Ir3La2Mn in R-3m was studied in r2SCAN, where its cell parameter a equals 5.642 angstrom and its c-axis lattice parameter equals 12.46 angstrom.